First-principles data

Calculations on ordered Cu2GeSTe0.5Se1.5 (space group P1) with DFT-PBEsol yield a N(E) within ~0.4 eV of E_F of 0.279 states/eV per atom and a mixing enthalpy with respect to Imm2 Cu2GeSSe2 and Imm2 Cu2GeSTe2 of 7.359 meV/atom.

Calculations on a Sn_As center in ordered ScP0.5As0.5 (space group P4/mmm) (1 in 8) with r2SCAN-L yield a N(E) within ~0.4 eV of E_F of 0.208 states/eV per atom.

With DFT (r2SCAN), we obtain for a neutral Va_In center (next to 4 Au, 3 Sb and 3 Sn) in Au4In3SnSb4 (space group Cm) (36-atom cell) a N(E) within ~0.4 eV of E_F of 0.357 states/eV per atom.

With hybrid DFT (HSE06), we obtain for a Cd_Au center (14-fold site) in Au8Cu4Bi (space group C2/m) (1 in 16) a N(E) within ~0.4 eV of E_F of 0.284 states/eV per atom.

Calculations on a neutral Va_Sr center in SrHfZr2N4 (space group R3m) (32-atom cell) with hybrid DFT (HSE06) yield a N(E) within ~0.4 eV of E_F of 0.178 states/eV per atom.

Calculations on a Cl_Se center (site 2 of 7) in ordered HfSe1.75Te0.25 (space group P3m1) (14.3% Cl) with r2SCAN+D3(BJ) yield a N(E) within ~0.4 eV of E_F of 0.260 states/eV per atom.

With DFT (r2SCAN), we obtain for Au substituting for Mg (4-fold site) in Mg5ZnGa2 (space group P63/mmc) (1 in 30) a N(E) within ~0.4 eV of E_F of 0.260 states/eV per atom.

With TM, we obtain for Pd9Sn2Bi (space group P4/mmm) a N(E) within ~0.4 eV of E_F of 0.360 states/eV per atom.

Calculations on a neutral Hf-on-Ti antisite in Hf3Ti2Sb3 (space group P63/mcm) (32-atom cell) with rev-vdW-DF2 yield a N(E) within ~0.4 eV of E_F of 0.825 states/eV per atom.

Calculations on beta-Nb2C (space group P-31m) with DFT (LDA) yield a N(E) within ~0.4 eV of E_F of 0.494 states/eV per atom.

With HISS+SOC, we obtain for a neutral N_i center in VW3CN3 (space group P3m1) (32-atom cell) a N(E) within ~0.4 eV of E_F of 0.213 states/eV per atom.

Calculations on a neutral Ca_Y center in CaYPt2 (space group P4/mmm) (32-atom cell) with DFT-PBEsol yield a N(E) within ~0.4 eV of E_F of 0.399 states/eV per atom.

With DFT (LDA), we obtain for Ca2Pt3CuAl4 (space group P-4m2) a N(E) within ~0.4 eV of E_F of 0.507 states/eV per atom.

Calculations on NbCuIn2 (space group P4/mmm) with hybrid DFT (HSE06) yield a N(E) within ~0.4 eV of E_F of 0.203 states/eV per atom.

Calculations on ZrIr2Cu (space group P4/mmm) with hybrid DFT (HSE06) yield a N(E) within ~0.4 eV of E_F of 0.574 states/eV per atom.

Calculations on Y2Cu3Zn4Al (space group P-4m2) with DFT (r2SCAN) yield a N(E) within ~0.4 eV of E_F of 0.512 states/eV per atom.

With DFT-PBEsol, we obtain for a neutral Va_O center (next to 2 Nb and 1 V) in VNbO4 (space group Pmma) (24-atom cell) a N(E) within ~0.4 eV of E_F of 0.500 states/eV per atom, a spin polarization near E_F of 30.54 %, a net spin magnetic moment per cell of 5.874 μ_B and a largest local spin magnetic moment μ_spin of 1.069 μ_B.

Calculations on a Cu_Ir center (site 2 of 2) in VMoIr6 (space group P-6m2) (5.56% Cu) with DFT (LDA) yield a N(E) within ~0.4 eV of E_F of 0.594 states/eV per atom.

Calculations on a neutral Va_In center in Zr2PtPdCu2In2 (space group P-4m2) (32-atom cell) with DFT (LDA) yield a N(E) within ~0.4 eV of E_F of 0.539 states/eV per atom.

With MS-PBEl, we obtain for ZrI2Cl (space group Ama2) a N(E) within ~0.4 eV of E_F of 0.454 states/eV per atom.

With hybrid DFT (HSE06), we obtain for an As_Bi center in La3CoBi (space group I4/mcm) (1 in 6) a N(E) within ~0.4 eV of E_F of 0.526 states/eV per atom.

With r2SCAN+D3(BJ)-ATM, we obtain for Zr2Ti2VN5 (space group I4mm) a N(E) within ~0.4 eV of E_F of 0.505 states/eV per atom.

With LAK, we obtain for Ba3CaRu2O9 (space group P-3m1) a N(E) within ~0.4 eV of E_F of 0.614 states/eV per atom.

With DFT (LDA), we obtain for a neutral Se_Te center in ordered MoSe1.5Te0.5 (space group Pm) (24-atom cell) a N(E) within ~0.4 eV of E_F of 0.320 states/eV per atom.

With PBEsol+U, we obtain for PuO2 (space group Fm-3m) (remark: doubtful) a N(E) within ~0.4 eV of E_F of 0.758 states/eV per atom and a spin polarization near E_F of 100 %.

Calculations on a Zn_Al center in Sc3AlO (space group Pm-3m) (1 in 8) with DFT (r2SCAN) yield a N(E) within ~0.4 eV of E_F of 0.627 states/eV per atom.

Calculations on a neutral Au_i center in Sr3Pd8Au (space group C2/m) (36-atom cell) with hybrid DFT (HSE06) (remark: doubtful: a label or description may not fit the structure that was computed) yield a N(E) within ~0.4 eV of E_F of 0.312 states/eV per atom.

Calculations on a Ge_In center (8-fold site) in Sr3Mg2In9 (space group C2/m) (1 in 18) with DFT (r2SCAN) yield a N(E) within ~0.4 eV of E_F of 0.362 states/eV per atom.

With DFT (LDA), we obtain for LaPd2Zn2 (space group Fmmm) a N(E) within ~0.4 eV of E_F of 0.496 states/eV per atom.

With DFT (r2SCAN), we obtain for FeCo3B4 (space group Pm) a N(E) within ~0.4 eV of E_F of 0.443 states/eV per atom, a spin polarization near E_F of -24.79 % and a largest local spin magnetic moment μ_spin of 1.719 μ_B.

With DFT (r2SCAN), we obtain for a neutral S_Se center (site 4 of 4) in W3VS4Se4 (space group Cm) (24-atom cell) a N(E) within ~0.4 eV of E_F of 0.279 states/eV per atom.

Calculations on Co3ZnC (space group Pm-3m) with DFT-PBEsol yield a N(E) within ~0.4 eV of E_F of 0.978 states/eV per atom, a spin polarization near E_F of -28.43 % and a largest local spin magnetic moment μ_spin of 0.366 μ_B.